| Formula | Symmetry | Case | Method | Remark | Result |
|---|---|---|---|---|---|
| Pd₅ZnP | P4/mmm, no. 123 | neutral Pd self-interstitial, 28 atoms per supercell | HSE06 hybrid DFT | - | mean density of states in a window of roughly ±0.4 eV centred on E_F 0.275 states/eV per atom |
| Ba₃VO₅ | I4/mcm, no. 140 | neutral Ba self-interstitial, 36 atoms per supercell | DFT (PBEsol) | doubtful: the moment doesn't fit the electron count, so bands are partly filled on this k-mesh | mean density of states in a window of roughly ±0.4 eV centred on E_F 0.344 states/eV per atom; spin polarisation of the electronic states near the Fermi level 53.01 %; total magnetization of the cell 5.464 μ_B; largest atomic spin magnetic moment 0.916 μ_B |
| Co₈Ni₃ | C2/m, no. 12 | - | DFT (PBEsol) | - | mean density of states in a window of roughly ±0.4 eV centred on E_F 1.077 states/eV per atom; spin polarisation of the electronic states near the Fermi level -62.87 %; largest atomic spin magnetic moment 1.696 μ_B |
| ordered Mg₁.₅Zn₀.₅Au | P4/mmm, no. 123 | - | BEEF-vdW | doubtful | mean density of states in a window of roughly ±0.4 eV centred on E_F 0.284 states/eV per atom |
| BaCu₈P₄ | P1̄, no. 2 | Au incorporated on the Cu sublattice (11-fold site), 1 out of 16 | HSE06 hybrid DFT | - | mean density of states in a window of roughly ±0.4 eV centred on E_F 0.240 states/eV per atom |
| BaPtAl2 | Cmcm | neutral Ba vacancy, 32-atom cell | r2SCAN meta-GGA | - | mean density of states in a window of roughly ±0.4 eV centred on E_F 0.470 states/eV per atom |
| YMnCo₄ | F4̄3m, no. 216 | Re incorporated on the Mn sublattice, 1 out of 4 | MS0 | - | mean density of states in a window of roughly ±0.4 eV centred on E_F 0.868 states/eV per atom; spin polarisation of the electronic states near the Fermi level -32.08 %; largest atomic spin magnetic moment 3.969 μ_B |
| RuIn₂ | P4/mmm, no. 123 | - | r2SCAN meta-GGA | - | mean density of states in a window of roughly ±0.4 eV centred on E_F 0.446 states/eV per atom |